{"formula": "Ru", "sg": "P63/mmc, no. 194", "case": "brittle cleavage along a (0001) sheet of Cu solutes occupying Ru lattice sites, 7.9 Cu per nm² or 1 per 2 primitive cells of the plane, neutral cell, cut between atomic planes 2.13 Å apart", "xc": "r2SCAN+rVV10 on r2SCAN geometries", "remark": "not checked against measurements; r2SCAN probably overstates the clean faces' magnetism", "change in unrelaxed cleavage energy per Cu atom with respect to the pristine crystal [eV]": -0.92, "ideal cleavage strength (rigid separation, estimated at the opening where the r2SCAN stress peaks) [GPa]": 35.2, "relative change in peak traction compared with the pure crystal, estimated at the r2SCAN peak opening [%]": -16.3}